DFT results

Zr3NbN2 (102) surface (space group Amm2) by DFT-PBEsol -> surface energy γ 2.3 J/m2
Li3AgNb4O12 (211) surface (space group Im-3) by DFT-r2SCAN (remark: perhaps lowered by a distortion) -> surface energy γ 1.0 J/m2
Ta6WMo5N8 (space group Pmm2), (001) surface by DFT-r2SCAN -> surface energy γ 1.4 J/m2
Ag2Mg2CdTe4 (space group C2/m), (201) surface by r2SCAN+rVV10 -> surface energy γ 0.5 J/m2